DFT results

r2SCAN gives Zr2Ti2C3 (C2/m) a ħω_max of 81 meV.
r2SCAN gives La<sub>2</sub>Ni<sub>2</sub>GeAs (P-6m2) a ħω_max of 30 meV.
r2SCAN predicts that Li15Pd4 (I-43d) has a ħω_max of 56 meV.
r2SCAN gives Pd<sub>2</sub>Si (Pnma) a ħω_max of 52 meV.
PBEsol+SOC gives Sc<sub>2</sub>SiTe (R-3m) a ħω_max of 42 meV.
r2SCAN predicts that Zr2NiAs2 (P63/mmc) has a ħω_max of 42 meV.
PBEsol+SOC gives Hf<sub>5</sub>ZnSb<sub>3</sub> (P6<sub>3</sub>/mcm) a ħω_max of 27 meV.
r2SCAN predicts that Ba<sub>5</sub>Al<sub>5</sub>Sn (P-6m2) has a ħω_max of 39 meV.
r2SCAN gives ZrTi<sub>2</sub>Ni<sub>9</sub> (R-3m) a ħω_max of 38 meV.
r2SCAN gives Mg<sub>4</sub>RuIrGe<sub>2</sub> (P-6m2) a ħω_max of 41 meV.
PBEsol+SOC predicts that TaW3 (Fm-3m) has a ħω_max of 26 meV.
r2SCAN predicts that tetragonal Ir2ZnB2 (I4/mmm, no. 139) has a ħω_max of 91 meV.